Calculated properties

Calculations on the reaction AlI3* → AlI2* + I* on Al-terminated θ-CuAl2(001) precovered with 8.2 Cl per nm² (1.46 nm² cell) with RPBE//rev-vdW-DF2 (remark: the surface itself rearranges; the layer rearranges into a higher form than its reference, and a lower one may exist; the reactant is unbound in this method, so this means little) yield an ETS − EIS, with the adsorbed reactant as initial state of 1.01 eV.
With RPBE//rev-vdW-DF2, we obtain for the reaction cyclo[CH2CH2CH2CHCHCH]* → chd* + H* on Si/Ti-terminated C54-TiSi2(131) (axes a < b < c) (chd: 1,3-cyclohexadiene) an ETS − EIS, with the adsorbed reactant as initial state of 0.62 eV.
With optB88-vdW//rev-vdW-DF2, we obtain for the reaction MoCp(CO)2(NO)* → Mo(CO)2(NO)* + (Cp)* on Mo(321) precovered with 6.6 CO per nm² (surface cell area 1.67 nm²) (remark: the same calculation in rev-vdW-DF2 missed its lab check on clean surfaces' barriers; the layer rearranges into a higher form than its reference, and a lower one may exist; only an estimate, as no saddle converged) an ETS − EIS, with the adsorbed reactant as initial state of 3.60 eV and a saddle-point energy with respect to the gaseous reactant of -1.13 eV.
Calculations on Ir(Me-amd)(CO)₂* → Ir(CH₃NC(CH₃)NCH₂)(CO)₂* + H* over Ir(111) at 15.5 preadsorbed Zn per nm² (1.61 nm² cell, Me-amd: N,N'-dimethylacetamidinate) with r2SCAN+rVV10//rev-vdW-DF2 (remark: the same calculation in rev-vdW-DF2 missed its lab check on clean surfaces' barriers) yield an ETS − EIS, with the adsorbed reactant as initial state of 1.61 eV, a saddle-point energy with respect to the gaseous reactant of -0.16 eV and a change in transition-state energy from the clean surface, with both energies relative to the gas of 3.40 eV.
With optB88-vdW//rev-vdW-DF2, we obtain for adsorbed cyclo[CH(SiCl)CHCHCHCH] → adsorbed cyclopentadienyl + adsorbed SiCl on MoSi₂(110) in its tetragonal form, Mo/Si-terminated (remark: the same calculation in rev-vdW-DF2 missed its lab check) an ETS − EIS, with the adsorbed reactant as initial state of 0.79 eV.
Calculations on the elementary step SiH₂Cl₂(ads) → SiHCl₂(ads) + H(ads) on Ni-terminated δ-Ni₂Si(100) (cell axes b < a < c) at Ni precoverage of 22.9 nm⁻² (surface cell area 1.05 nm²) with RPBE//rev-vdW-DF2 (remark: an adsorbed state may be short-lived; it may split as it lands; the saddle is mainly another motion than the bond's breaking) yield an ETS − EIS, with the adsorbed reactant as initial state of 0.11 eV.
Calculations on the reaction Al(CH3CH(CH2)CH3)(Me-amd)* → Al(Me-amd)* + CH3CH(CH2)CH3* on Al/Cu-terminated η2-CuAl(001) (axes b < c < a) (Me-amd: N,N'-dimethylacetamidinate) with rev-vdW-DF2 (remark: this method missed its lab check; a much lower path may exist) yield an ETS − EIS, with the adsorbed reactant as initial state of 1.62 eV.
With RPBE//rev-vdW-DF2, we obtain for the reaction NiCp2* → Ni(Cp)* + (Cp)* on Ni/Si-terminated NiSi(010) (axes b < a < c) (remark: the path may rise further; may include a sideways shift of the top layer, which this method favours; only an estimate, as no saddle converged) an ETS − EIS, with the adsorbed reactant as initial state of 1.58 eV and a saddle-point energy with respect to the gaseous reactant of 0.68 eV.
Calculations on SiHCl₃* dissociation to SiCl₃* + H* on the Co/Si termination of CoSi(100), Cp-precovered at 1.9 nm⁻² (surface cell area 1.56 nm²) with rev-vdW-DF2 (remark: this method missed its lab check on clean surfaces' barriers) yield an ETS − EIS, with the adsorbed reactant as initial state of 0.47 eV.
With RPBE//rev-vdW-DF2, we obtain for the conversion of adsorbed H₂O to adsorbed OH plus adsorbed hydrogen on Ru(0001) covered beforehand by 1.3 hfac per nm² (1.59 nm² cell, hfac: hexafluoroacetylacetonate) (remark: the barrier may be too high, as the path starts above the reactants' lowest state) an ETS − EIS, with the adsorbed reactant as initial state of 1.33 eV and a reverse activation barrier from the separately adsorbed products of 1.33 eV.
With RPBE//rev-vdW-DF2, we obtain for the surface reaction Rh(acac)3(ads) → Rh(acac)2(ads) + acac(ads) on Rh(111) at an initial Al coverage of 11.4 nm⁻² (1.57 nm² cell, acac: acetylacetonate) (remark: the surface itself rearranges; the layer has a lower arrangement that the search missed; the barrier may be far too high, as the path may not begin at the reactant's lowest pose; the search may have missed a lower arrangement of the layer; the path may rise further; only an estimate, as no saddle converged; further bonds break past the saddle) an ETS − EIS, with the adsorbed reactant as initial state of 1.00 eV.
With rev-vdW-DF2, we obtain for the dissociation of adsorbed SiF₄ into adsorbed SiF₃ and adsorbed F on the Si-terminated (011) surface of IrSi (b < a < c setting) precovered with 5.1 Cl per nm² (surface cell area 1.57 nm²) (remark: this method missed its lab check on clean surfaces' barriers; the layer rearranges into a higher form than its reference, and a lower one may exist) an ETS − EIS, with the adsorbed reactant as initial state of 1.37 eV, a reverse activation barrier from the separately adsorbed products of 1.30 eV, a saddle-point energy with respect to the gaseous reactant of 1.18 eV and a change in transition-state energy from the clean surface, with both energies relative to the gas of 0.83 eV.